According to rVV10, F (fluorine) (P6₃/m, No. 176) (external pressure of 2 GPa) has a lowest zone-centre optic mode frequency (negative when imaginary) of -83.02 cm-1.